Calculated properties

## Pd$_2$In$_3$Sn [#224]
r2SCAN results
density: 8.54 g/cm³
energy above competing phases: 2 meV/atom
cohesive energy: 3.56 eV/atom
states at Fermi level: 0.39 per eV per atom